Calculated properties

Formula & Space group & Theory & Remark & V/N [Å3/atom] \\
\hline
Rb$_2$MnPbS$_4$ & I$\bar{4}$2m & r2SCAN & not the ground state & 28 \\